Relaxed structures from a DFT study of Co(acac)3 adsorbed on Co/Si-terminated CoSi(100) precovered with 1.9 N(CH3)2 per nm²

They can include metastable forms and reference structures, such as a clean host or a free molecule. Learned potentials proposed many of the starting structures, and made any amorphous part.

A slab (C21Co65H39N3O6Si64, net moment 3.1 μB), relaxed in rev-vdW-DF2 with the first 64 atoms held:
198
Lattice="12.4992 0 0 0 12.4992 0 0 0 32.5" pbc="T T F"
Co 0 2.219 6
Co 6.25 2.219 6
Co 3.125 5.344 6
Co 9.374 5.344 6
Co 0 8.469 6
Co 6.25 8.469 6
Co 3.125 11.594 6
Co 9.374 11.594 6
Si 0.983 0 6.055
Si 7.232 0 6.055
Si 4.107 3.125 6.055
Si 10.357 3.125 6.055
Si 0.983 6.25 6.055
Si 7.232 6.25 6.055
Si 4.107 9.374 6.055
Si 10.357 9.374 6.055
Si 4.687 0.58 6.874
Si 10.937 0.58 6.874
Co 2.468 1.562 6.929
Co 8.718 1.562 6.929
Si 1.562 3.704 6.874
Si 7.812 3.704 6.874
Co 5.593 4.687 6.929
Co 11.842 4.687 6.929
Si 4.687 6.829 6.874
Si 10.937 6.829 6.874
Co 2.468 7.812 6.929
Co 8.718 7.812 6.929
Si 1.562 9.954 6.874
Si 7.812 9.954 6.874
Co 5.593 10.937 6.929
Co 11.842 10.937 6.929
Co 4.687 2.468 8.21
Co 10.937 2.468 8.21
Co 1.562 5.593 8.21
Co 7.812 5.593 8.21
Co 4.687 8.718 8.21
Co 10.937 8.718 8.21
Co 1.562 11.842 8.21
Co 7.812 11.842 8.21
Si 0.58 1.562 8.264
Si 6.829 1.562 8.264
Si 3.704 4.687 8.264
Si 9.954 4.687 8.264
Si 0.58 7.812 8.264
Si 6.829 7.812 8.264
Si 3.704 10.937 8.264
Si 9.954 10.937 8.264
Co 5.344 0 9.139
Co 11.594 0 9.139
Si 3.125 0.983 9.084
Si 9.374 0.983 9.084
Co 2.219 3.125 9.139
Co 8.469 3.125 9.139
Si 0 4.107 9.084
Si 6.25 4.107 9.084
Co 5.344 6.25 9.139
Co 11.594 6.25 9.139
Si 3.125 7.232 9.084
Si 9.374 7.232 9.084
Co 2.219 9.374 9.139
Co 8.469 9.374 9.139
Si 0 10.357 9.084
Si 6.25 10.357 9.084
Co 0.035 2.208 10.412
Co 6.257 2.233 10.439
Co 3.139 5.331 10.418
Co 9.399 5.348 10.395
Si 7.228 6.254 10.448
Co 0.007 8.461 10.428
Co 6.257 8.471 10.42
Co 3.146 11.604 10.416
Co 9.379 11.601 10.428
Si 7.228 0.028 10.501
Si 4.117 3.122 10.517
Si 10.374 3.113 10.475
Si 0.979 6.234 10.483
Si 4.108 9.379 10.469
Si 10.36 9.36 10.5
Si 0.993 12.48 10.498
Si 10.959 0.545 11.317
Co 2.507 1.527 11.324
Si 1.586 3.666 11.323
Si 7.793 3.678 11.32
Co 11.857 4.675 11.323
Si 4.702 6.803 11.319
Si 10.949 6.808 11.339
Co 2.458 7.775 11.271
Co 8.723 7.794 11.291
Si 1.568 9.934 11.292
Si 7.792 9.966 11.284
Co 5.598 10.941 11.31
Si 4.705 0.578 11.361
Co 8.732 1.569 11.353
Co 5.577 4.685 11.363
Co 11.87 10.89 11.365
Co 7.833 5.602 12.486
Co 11.042 2.46 12.578
Co 1.581 5.571 12.591
Co 4.7 8.736 12.567
Co 10.939 8.671 12.63
Co 1.623 11.833 12.628
Co 7.838 11.89 12.619
Co 4.751 2.49 12.659
Si 9.961 4.672 12.672
Si 9.942 10.921 12.731
Si 0.609 1.474 12.754
Si 6.819 7.802 12.776
Si 3.737 10.906 12.785
Si 6.875 1.594 12.93
Si 3.738 4.632 12.878
Si 0.555 7.738 12.899
Si 3.164 7.172 13.36
Co 2.207 9.292 13.374
Co 8.408 9.363 13.368
Si 9.485 0.93 13.491
Co 2.233 2.981 13.479
Co 8.649 3.061 13.503
Si 9.316 7.248 13.526
Si 6.308 10.314 13.487
Co 5.359 12.408 13.532
Co 11.536 12.423 13.528
Si 3.21 0.91 13.629
Si 0.121 3.988 13.557
Co 11.503 6.044 13.635
Co 5.319 6.215 13.559
Si 0.096 10.215 13.559
Si 6.49 4.174 13.712
C 10.055 5.44 15.022
O 9.013 6.399 15.031
N 4.176 0.375 15.149
N 1.069 3.439 15.102
C 9.559 4.02 15.137
N 11.921 11.029 15.081
H 12.082 6.404 15.246
H 10.037 10.034 15.202
H 1.879 5.361 15.331
H 12.488 1.639 15.365
H 4.91 2.349 15.446
C 8.254 3.486 15.423
O 7.085 4.307 15.434
H 3.375 10.919 15.406
H 10.365 3.357 15.471
O 5.708 6.791 15.487
H 1.261 11.972 15.487
H 2.965 8.042 15.788
C 1.759 4.443 15.921
C 11.219 5.889 15.853
C 10.815 10.453 15.859
C 4.62 1.468 16.032
C 0.573 2.36 15.958
C 0.446 11.485 16.032
C 3.83 11.728 15.998
H 7.373 1.62 16.093
H 2.759 4.08 16.217
C 5.043 7.615 16.25
H 3.332 6.355 16.262
H 1.414 1.829 16.437
C 8.145 2.338 16.4
H 11.7 5.071 16.398
H 9.101 1.796 16.47
Co 7.43 6.111 16.507
H 10.902 6.687 16.539
C 3.575 7.403 16.46
H 11.18 9.633 16.508
H 10.363 11.236 16.491
H 4.747 11.338 16.466
H 5.478 1.133 16.636
H 0.852 10.629 16.606
H 7.726 10.893 16.605
H 3.804 1.75 16.726
H 0.002 12.2 16.746
H 12.42 2.767 16.758
H 1.188 4.671 16.842
O 7.905 8.051 16.811
H 3.127 12.033 16.797
C 5.633 8.693 16.912
C 7.017 8.932 17.046
H 7.881 2.731 17.399
H 4.954 9.385 17.41
H 3.303 7.655 17.495
C 7.496 10.287 17.5
O 8.887 5.394 17.655
O 6.074 5.662 17.907
H 8.417 10.187 18.091
H 6.732 10.823 18.08
C 8.77 4.904 18.83
H 10.5 3.64 18.851
C 6.292 5.104 19.032
H 4.399 4.139 19.297
C 10.063 4.446 19.465
C 7.561 4.739 19.526
H 10.784 5.277 19.469
C 5.061 4.816 19.861
H 4.503 5.751 20.022
H 9.927 4.079 20.489
H 7.605 4.279 20.513
H 5.297 4.363 20.831

A slab (C21Co65H39N3O6Si64, net moment 2.9 μB), relaxed in rev-vdW-DF2 with the first 64 atoms held:
198
Lattice="12.4992 0 0 0 12.4992 0 0 0 32.5" pbc="T T F"
Co 0 2.219 6
Co 6.25 2.219 6
Co 3.125 5.344 6
Co 9.374 5.344 6
Co 0 8.469 6
Co 6.25 8.469 6
Co 3.125 11.594 6
Co 9.374 11.594 6
Si 0.983 0 6.055
Si 7.232 0 6.055
Si 4.107 3.125 6.055
Si 10.357 3.125 6.055
Si 0.983 6.25 6.055
Si 7.232 6.25 6.055
Si 4.107 9.374 6.055
Si 10.357 9.374 6.055
Si 4.687 0.58 6.874
Si 10.937 0.58 6.874
Co 2.468 1.562 6.929
Co 8.718 1.562 6.929
Si 1.562 3.704 6.874
Si 7.812 3.704 6.874
Co 5.593 4.687 6.929
Co 11.842 4.687 6.929
Si 4.687 6.829 6.874
Si 10.937 6.829 6.874
Co 2.468 7.812 6.929
Co 8.718 7.812 6.929
Si 1.562 9.954 6.874
Si 7.812 9.954 6.874
Co 5.593 10.937 6.929
Co 11.842 10.937 6.929
Co 4.687 2.468 8.21
Co 10.937 2.468 8.21
Co 1.562 5.593 8.21
Co 7.812 5.593 8.21
Co 4.687 8.718 8.21
Co 10.937 8.718 8.21
Co 1.562 11.842 8.21
Co 7.812 11.842 8.21
Si 0.58 1.562 8.264
Si 6.829 1.562 8.264
Si 3.704 4.687 8.264
Si 9.954 4.687 8.264
Si 0.58 7.812 8.264
Si 6.829 7.812 8.264
Si 3.704 10.937 8.264
Si 9.954 10.937 8.264
Co 5.344 0 9.139
Co 11.594 0 9.139
Si 3.125 0.983 9.084
Si 9.374 0.983 9.084
Co 2.219 3.125 9.139
Co 8.469 3.125 9.139
Si 0 4.107 9.084
Si 6.25 4.107 9.084
Co 5.344 6.25 9.139
Co 11.594 6.25 9.139
Si 3.125 7.232 9.084
Si 9.374 7.232 9.084
Co 2.219 9.374 9.139
Co 8.469 9.374 9.139
Si 0 10.357 9.084
Si 6.25 10.357 9.084
Co 0.019 2.221 10.415
Co 6.259 2.21 10.414
Co 9.404 5.348 10.42
Co 3.141 5.354 10.426
Co 0.012 8.477 10.43
Co 6.26 8.463 10.416
Co 3.138 11.6 10.418
Co 9.388 11.584 10.426
Si 0.98 0 10.493
Si 4.105 3.127 10.477
Si 10.356 3.115 10.485
Si 7.248 6.245 10.473
Si 0.984 6.261 10.485
Si 4.098 9.375 10.498
Si 10.361 9.362 10.508
Si 7.242 12.49 10.487
Si 4.686 0.565 11.288
Si 10.955 0.566 11.287
Co 8.739 1.54 11.346
Co 2.46 1.571 11.343
Si 1.578 3.686 11.33
Si 7.834 3.68 11.31
Co 5.613 4.652 11.288
Co 11.847 4.654 11.296
Si 4.701 6.812 11.281
Si 10.956 6.822 11.302
Si 1.578 9.932 11.341
Si 7.821 9.938 11.328
Co 5.607 10.904 11.301
Co 2.469 7.801 11.387
Co 8.746 7.788 11.355
Co 11.861 10.899 11.351
Co 4.722 2.495 12.579
Co 10.974 2.482 12.592
Co 1.595 5.59 12.56
Co 7.863 5.587 12.565
Co 4.703 8.708 12.602
Co 1.591 11.839 12.58
Co 7.849 11.871 12.608
Si 6.827 1.548 12.734
Si 6.819 7.808 12.713
Co 10.97 8.736 12.65
Si 0.602 1.547 12.85
Si 3.71 4.655 12.822
Si 0.593 7.822 12.834
Si 9.934 10.888 12.768
Si 9.969 4.649 12.861
Si 3.716 10.902 12.857
Si 3.223 0.916 13.439
Si 0.08 4.072 13.425
Si 6.335 4.07 13.448
Co 5.374 6.176 13.358
Co 11.601 6.186 13.393
Co 5.33 12.448 13.38
Co 11.584 12.468 13.409
Co 8.392 3.075 13.531
Si 3.26 7.086 13.538
Si 9.468 7.109 13.544
Co 8.394 9.303 13.544
Si 6.322 10.318 13.464
Si 9.501 0.899 13.556
Co 2.216 3.052 13.625
Co 2.21 9.308 13.596
Si 0.087 10.347 13.62
N 8.858 1.712 15.084
H 6.769 6.899 15.103
N 8.725 7.773 15.086
N 12.015 11.375 15.109
O 2.666 7.015 15.174
H 7.059 0.609 15.32
H 10.691 2.713 15.341
C 1.945 8.223 15.35
H 10.044 10.643 15.408
H 1.465 12.173 15.353
H 0 7.287 15.511
H 5.558 2.285 15.576
H 10.613 8.525 15.627
C 2.74 9.382 15.625
C 7.594 7.147 15.79
H 4.534 11.4 15.848
C 7.854 1.061 15.933
C 9.845 2.375 15.949
C 2.44 3.368 15.859
C 0.538 12.045 15.929
H 2.082 2.336 15.965
C 3.868 3.529 15.991
O 4.453 4.649 15.995
H 2.217 10.262 16.001
C 10.864 11.107 15.974
C 0.647 7.993 16.064
C 9.725 8.112 16.108
C 4.103 9.288 16.119
H 0.174 0.546 16.227
H 4.162 1.379 16.227
H 0.111 8.942 16.196
C 4.717 2.325 16.279
H 12.02 4.629 16.288
H 7.91 6.207 16.28
O 4.711 8.212 16.343
H 9.385 3.249 16.443
H 10.498 12.059 16.396
H 8.321 0.254 16.529
H 7.195 7.842 16.543
C 4.766 10.575 16.543
H 7.418 1.797 16.624
H 12.444 2.912 16.55
C 1.612 4.302 16.593
H 5.854 10.441 16.616
H 10.211 1.686 16.736
H 10.017 7.206 16.677
H 9.305 8.845 16.817
H 11.144 10.45 16.818
C 0.174 3.94 16.854
Co 3.775 6.397 16.859
H 0.739 11.466 16.852
O 2.018 5.362 17.132
H 0.869 7.563 17.054
H 5.128 2.458 17.294
H 4.384 10.85 17.543
H 12.454 4.081 17.922
O 5.264 6.067 18.13
O 2.892 7.638 18.282
H 7.73 6.671 18.918
C 5.602 6.822 19.107
C 3.514 8.181 19.243
H 2.391 10.01 19.286
C 6.963 6.53 19.695
C 4.826 7.853 19.655
H 7.008 5.474 20.001
C 2.754 9.252 19.998
H 5.244 8.406 20.496
H 1.866 8.801 20.465
H 7.199 7.169 20.555
H 3.358 9.739 20.773

A slab (C21Co65H39N3O6Si64), relaxed in rev-vdW-DF2 with the first 64 atoms held:
198
Lattice="12.4992 0 0 0 12.4992 0 0 0 32.5" pbc="T T F"
Co 0 2.219 6
Co 6.25 2.219 6
Co 3.125 5.344 6
Co 9.374 5.344 6
Co 0 8.469 6
Co 6.25 8.469 6
Co 3.125 11.594 6
Co 9.374 11.594 6
Si 0.983 0 6.055
Si 7.232 0 6.055
Si 4.107 3.125 6.055
Si 10.357 3.125 6.055
Si 0.983 6.25 6.055
Si 7.232 6.25 6.055
Si 4.107 9.374 6.055
Si 10.357 9.374 6.055
Si 4.687 0.58 6.874
Si 10.937 0.58 6.874
Co 2.468 1.562 6.929
Co 8.718 1.562 6.929
Si 1.562 3.704 6.874
Si 7.812 3.704 6.874
Co 5.593 4.687 6.929
Co 11.842 4.687 6.929
Si 4.687 6.829 6.874
Si 10.937 6.829 6.874
Co 2.468 7.812 6.929
Co 8.718 7.812 6.929
Si 1.562 9.954 6.874
Si 7.812 9.954 6.874
Co 5.593 10.937 6.929
Co 11.842 10.937 6.929
Co 4.687 2.468 8.21
Co 10.937 2.468 8.21
Co 1.562 5.593 8.21
Co 7.812 5.593 8.21
Co 4.687 8.718 8.21
Co 10.937 8.718 8.21
Co 1.562 11.842 8.21
Co 7.812 11.842 8.21
Si 0.58 1.562 8.264
Si 6.829 1.562 8.264
Si 3.704 4.687 8.264
Si 9.954 4.687 8.264
Si 0.58 7.812 8.264
Si 6.829 7.812 8.264
Si 3.704 10.937 8.264
Si 9.954 10.937 8.264
Co 5.344 0 9.139
Co 11.594 0 9.139
Si 3.125 0.983 9.084
Si 9.374 0.983 9.084
Co 2.219 3.125 9.139
Co 8.469 3.125 9.139
Si 0 4.107 9.084
Si 6.25 4.107 9.084
Co 5.344 6.25 9.139
Co 11.594 6.25 9.139
Si 3.125 7.232 9.084
Si 9.374 7.232 9.084
Co 2.219 9.374 9.139
Co 8.469 9.374 9.139
Si 0 10.357 9.084
Si 6.25 10.357 9.084
Co 0.021 2.222 10.418
Co 6.261 2.21 10.413
Co 9.405 5.348 10.419
Co 3.139 5.351 10.427
Co 0.012 8.476 10.432
Co 6.256 8.461 10.419
Co 3.137 11.596 10.418
Co 9.386 11.583 10.425
Si 0.978 0 10.495
Si 4.105 3.124 10.473
Si 10.359 3.116 10.485
Si 7.249 6.249 10.47
Si 0.984 6.259 10.487
Si 4.099 9.371 10.503
Si 10.359 9.362 10.507
Si 7.24 12.489 10.486
Si 4.684 0.564 11.289
Si 10.954 0.567 11.287
Co 8.74 1.537 11.341
Co 2.463 1.561 11.341
Si 1.576 3.687 11.33
Si 7.844 3.686 11.301
Co 5.612 4.659 11.278
Co 11.852 4.654 11.3
Si 4.694 6.815 11.291
Si 10.951 6.821 11.304
Si 1.579 9.93 11.338
Si 7.818 9.939 11.327
Co 5.604 10.904 11.301
Co 11.859 10.899 11.349
Co 2.475 7.803 11.379
Co 8.746 7.793 11.355
Co 4.721 2.494 12.575
Co 10.974 2.482 12.591
Co 1.594 5.602 12.574
Co 7.863 5.604 12.562
Co 4.696 8.704 12.623
Co 1.588 11.827 12.58
Co 7.844 11.872 12.61
Si 6.824 1.544 12.732
Si 6.812 7.8 12.713
Co 10.97 8.739 12.651
Si 3.713 4.665 12.793
Si 0.594 7.819 12.805
Si 3.711 10.9 12.843
Si 9.93 10.891 12.766
Si 0.604 1.551 12.868
Si 9.97 4.651 12.864
Si 0.082 4.074 13.437
Si 6.352 4.065 13.396
Co 5.355 6.169 13.379
Co 11.595 6.192 13.395
Co 5.32 12.45 13.388
Co 11.581 12.47 13.406
Si 3.217 0.915 13.451
Co 8.401 3.07 13.505
Co 8.384 9.303 13.541
Si 6.316 10.322 13.461
Si 9.499 0.908 13.557
Co 2.228 3.074 13.569
Si 3.23 7.079 13.581
Si 9.464 7.117 13.552
Co 2.224 9.281 13.622
Si 0.075 10.347 13.612
N 8.855 1.721 15.092
H 6.754 6.878 15.105
N 8.697 7.782 15.091
N 12.008 11.382 15.108
H 7.017 0.678 15.307
O 2.535 7.025 15.271
H 12.341 7.528 15.34
H 10.703 2.697 15.367
C 1.861 8.278 15.362
H 10.024 10.686 15.401
H 1.464 12.162 15.353
H 10.552 8.595 15.638
H 4.9 2.027 15.667
C 2.76 9.361 15.671
H 6.09 3.366 15.841
C 7.576 7.135 15.79
C 7.839 1.069 15.927
H 2.506 2.481 15.925
H 2.338 10.327 15.95
C 0.541 12.023 15.933
C 9.845 2.369 15.966
C 2.686 3.56 16.006
C 4.043 3.991 16.02
O 4.425 5.214 16.04
C 0.514 8.111 15.998
C 10.848 11.14 15.967
H 4.608 11.244 15.967
C 9.677 8.157 16.117
C 5.123 2.972 16.181
H 0.057 9.089 16.193
C 4.085 9.148 16.186
H 0.188 0.519 16.261
H 7.91 6.198 16.276
H 12.107 4.42 16.433
H 5.976 10.158 16.39
H 10.497 12.101 16.379
H 8.28 0.218 16.481
H 0.228 2.746 16.511
H 9.393 3.251 16.455
O 4.604 8.021 16.513
C 4.905 10.357 16.547
H 7.169 7.816 16.554
H 7.438 1.786 16.659
C 1.714 4.299 16.725
H 9.995 7.267 16.697
H 10.195 1.676 16.757
H 9.232 8.885 16.817
H 11.11 10.485 16.821
H 0.748 11.42 16.841
C 0.332 3.753 16.932
Co 3.411 6.549 16.938
H 0.612 7.569 16.947
H 5.204 2.783 17.268
O 1.948 5.404 17.315
H 4.76 10.563 17.623
H 0.092 3.747 18.006
O 2.503 7.824 18.014
O 4.507 5.987 18.402
H 2.109 10.243 18.982
C 2.889 8.257 19.155
C 4.701 6.632 19.484
H 1.006 9.09 19.746
C 2.06 9.399 19.687
H 6.764 6.188 19.817
C 3.97 7.76 19.89
C 5.808 6.09 20.353
H 5.644 5.018 20.533
H 2.398 9.73 20.676
H 4.212 8.227 20.842
H 5.876 6.617 21.312

A slab (C21Co65H39N3O6Si64), relaxed in rev-vdW-DF2 with the first 64 atoms held:
198
Lattice="12.4992 0 0 0 12.4992 0 0 0 32.5" pbc="T T F"
Co 0 2.219 6
Co 6.25 2.219 6
Co 3.125 5.344 6
Co 9.374 5.344 6
Co 0 8.469 6
Co 6.25 8.469 6
Co 3.125 11.594 6
Co 9.374 11.594 6
Si 0.983 0 6.055
Si 7.232 0 6.055
Si 4.107 3.125 6.055
Si 10.357 3.125 6.055
Si 0.983 6.25 6.055
Si 7.232 6.25 6.055
Si 4.107 9.374 6.055
Si 10.357 9.374 6.055
Si 4.687 0.58 6.874
Si 10.937 0.58 6.874
Co 2.468 1.562 6.929
Co 8.718 1.562 6.929
Si 1.562 3.704 6.874
Si 7.812 3.704 6.874
Co 5.593 4.687 6.929
Co 11.842 4.687 6.929
Si 4.687 6.829 6.874
Si 10.937 6.829 6.874
Co 2.468 7.812 6.929
Co 8.718 7.812 6.929
Si 1.562 9.954 6.874
Si 7.812 9.954 6.874
Co 5.593 10.937 6.929
Co 11.842 10.937 6.929
Co 4.687 2.468 8.21
Co 10.937 2.468 8.21
Co 1.562 5.593 8.21
Co 7.812 5.593 8.21
Co 4.687 8.718 8.21
Co 10.937 8.718 8.21
Co 1.562 11.842 8.21
Co 7.812 11.842 8.21
Si 0.58 1.562 8.264
Si 6.829 1.562 8.264
Si 3.704 4.687 8.264
Si 9.954 4.687 8.264
Si 0.58 7.812 8.264
Si 6.829 7.812 8.264
Si 3.704 10.937 8.264
Si 9.954 10.937 8.264
Co 5.344 0 9.139
Co 11.594 0 9.139
Si 3.125 0.983 9.084
Si 9.374 0.983 9.084
Co 2.219 3.125 9.139
Co 8.469 3.125 9.139
Si 0 4.107 9.084
Si 6.25 4.107 9.084
Co 5.344 6.25 9.139
Co 11.594 6.25 9.139
Si 3.125 7.232 9.084
Si 9.374 7.232 9.084
Co 2.219 9.374 9.139
Co 8.469 9.374 9.139
Si 0 10.357 9.084
Si 6.25 10.357 9.084
Co 0.014 2.217 10.418
Co 6.253 2.216 10.424
Co 3.139 5.345 10.431
Co 9.388 5.339 10.425
Co 0.009 8.465 10.427
Co 6.266 8.467 10.421
Co 3.136 11.586 10.417
Co 9.384 11.596 10.426
Si 7.238 0.005 10.49
Si 4.101 3.127 10.493
Si 10.355 3.117 10.492
Si 0.991 6.24 10.494
Si 7.236 6.246 10.488
Si 4.105 9.367 10.491
Si 10.365 9.373 10.49
Si 0.978 12.488 10.489
Si 4.677 0.567 11.292
Si 10.958 0.564 11.309
Co 2.471 1.531 11.307
Si 1.567 3.696 11.308
Si 7.82 3.694 11.317
Co 5.608 4.659 11.31
Co 11.859 4.66 11.31
Si 4.705 6.81 11.299
Si 10.938 6.824 11.301
Co 8.739 7.789 11.306
Si 1.583 9.926 11.311
Si 7.813 9.956 11.295
Co 5.607 10.912 11.304
Co 11.868 10.908 11.346
Co 8.734 1.55 11.357
Co 2.497 7.773 11.352
Co 4.716 2.491 12.608
Co 10.959 2.467 12.598
Co 1.615 5.618 12.626
Co 7.857 5.611 12.603
Co 4.726 8.718 12.594
Co 10.984 8.766 12.627
Co 1.588 11.829 12.591
Co 7.859 11.896 12.622
Si 6.821 1.562 12.743
Si 0.578 7.803 12.738
Si 9.957 10.941 12.739
Si 0.583 1.52 12.83
Si 9.968 4.645 12.827
Si 6.859 7.803 12.828
Si 3.708 10.897 12.834
Si 3.735 4.672 12.882
Si 3.204 0.927 13.449
Co 2.194 3.059 13.411
Co 5.361 6.204 13.404
Co 11.575 6.196 13.402
Co 8.461 9.334 13.394
Si 6.348 10.324 13.433
Co 5.318 12.445 13.394
Co 8.389 3.109 13.537
Si 0.087 4.06 13.454
Si 6.318 4.093 13.496
Si 9.477 7.196 13.451
Co 2.192 9.314 13.483
Co 11.568 12.449 13.482
Si 9.487 0.92 13.607
Si 3.25 7.151 13.585
Si 0.114 10.293 13.623
N 8.841 1.813 15.092
N 2.607 8.022 15.088
N 11.966 11.193 15.113
H 6.998 0.78 15.299
H 0.735 7.029 15.282
H 10.089 10.216 15.308
H 10.748 2.695 15.409
H 4.5 8.913 15.395
H 1.396 12.018 15.427
C 7.749 1.284 15.926
C 1.513 7.487 15.911
H 8.054 8.529 15.906
C 10.852 10.699 15.936
C 9.858 2.41 15.983
C 3.634 8.588 15.982
C 0.491 11.776 16
H 4.858 11.94 15.997
H 6.258 10.058 16.191
H 0.107 0.205 16.458
H 7.264 2.11 16.473
H 9.442 3.308 16.47
H 1.058 8.303 16.5
H 3.221 9.459 16.52
H 10.379 11.533 16.483
H 1.894 6.715 16.604
H 8.14 0.554 16.658
H 3.965 7.837 16.724
H 11.215 9.957 16.673
H 10.144 1.687 16.767
H 0.753 11.065 16.808
C 8.171 8.394 16.994
C 4.893 12.187 17.071
H 5.008 0.773 17.198
H 9.23 8.24 17.241
C 6.591 10.334 17.191
H 7.622 7.481 17.277
H 3.924 11.906 17.518
C 7.618 9.567 17.761
C 5.999 11.454 17.787
H 11.275 0.43 18.5
O 8.133 9.752 18.916
O 6.305 11.936 18.933
H 10.436 1.728 19.372
C 10.955 0.768 19.498
O 8.854 12.218 19.542
H 11.847 0.908 20.12
Co 7.48 11.052 20.118
C 10.009 12.251 20.089
H 3.622 8.897 20.396
O 6.069 9.857 20.481
C 10.446 11.435 21.142
C 5.127 10.119 21.304
C 4.067 9.05 21.39
O 7.023 12.373 21.384
O 8.457 10.161 21.464
H 11.462 11.579 21.505
H 4.531 8.098 21.687
C 9.666 10.446 21.759
H 3.278 9.308 22.105
C 5.025 11.276 22.09
C 5.964 12.318 22.096
H 5.643 1.914 22.38
H 10.233 8.553 22.577
H 4.165 11.365 22.75
C 10.248 9.612 22.872
C 5.759 1.01 22.997
H 11.276 9.906 23.113
H 4.878 0.895 23.639
H 6.652 1.157 23.622
H 9.62 9.708 23.769
